First-principles data

We ran DFT-LDA on AlNPSb (space group R3m, No. 160) and found that its bulk modulus K is 86 GPa.